Computed values

## Au-In-Pd compound AuInPd$_2$ in P4/mmm, no. 123
LDA results
remark: doubtful
average Fermi velocity: 8.027 10⁵ m/s

## calcium ferrite-type In$_2$SrO$_4$
MACE-MPA-0 (machine-learned potential) results
lowest optical phonon frequency at Γ (imaginary shown as negative): 64.10 cm⁻¹

## CdSn2Se2Te in P3m1, +3% biaxial strain in the (0001) plane
HSE06 results
calculated band gap: 0.43 eV

## Mg3Zn2Se2Te3 in R3m
BLYP results
atomic volume: 31.7 Å³/atom

## Cd$_4$Se$_3$S in P-43m, no. 215
PET-OMAD-S+D3(BJ) (machine-learned potential) results
mixing enthalpy with respect to F-43m CdS and F-43m CdSe: 3.362 meV/atom

## Ta-Mo compound TaMo$_4$ in I4/m, no. 87
r2SCAN+SOC results
calculated band gap: 0.00 eV

## cesium rubidium vanadium nitride CsRbV$_2$N$_4$ in F-43m, no. 216
r2SCAN results
remark: doubtful: the cell and its end members may not have kept one structure
mixing enthalpy with respect to Fd-3m RbVN$_2$ and Fd-3m CsVN$_2$: -2.328 meV/atom

## MgCd2Zn2S5 in Imm2, -0.5% biaxial strain in the (001) plane
PBEsol results
calculated smallest direct gap: 1.614 eV

## Sr-Ag-In compound Sr$_2$Ag$_3$In in Cm, no. 8
r2SCAN results
a-axis lattice constant: 11.14 Å
cell length b: 4.921 Å
lattice parameter c: 7.868 Å
ρ: 6.385 g/cm³
average nearest-neighbor distance ⟨d$_{NN}$⟩: 3.001 Å
β (conventional cell): 132.3 deg

## strontium chromium fluoride SrCrF$_6$ in R-3m, no. 166
r2SCAN results
spin polarisation near the Fermi level: 100 %
maximum local spin moment: 1.788 μ_B

## magnesium zinc oxide Mg$_3$Zn$_2$O$_5$ in C2/m, no. 12, (010) plane strained biaxially by +0.75%
PBEsol results
lowest optical phonon frequency at Γ (imaginary shown as negative): 131.7 cm⁻¹

## rubidium scandium selenide RbScSe$_2$ in R-3m, no. 166
PBEsol results
highest Γ-point phonon frequency of the simulation cell: 270.3 cm⁻¹